First-principles data

DFT (LDA) gives a neutral Mg-on-Cd antisite defect (Mg_{Cd}) (site 2 of 5) in ordered Mg0.375Cd0.625Se0.25Te0.75 (R3m) (vs. pure elements, 48 atoms/cell) an energy of formation of -0.96 eV.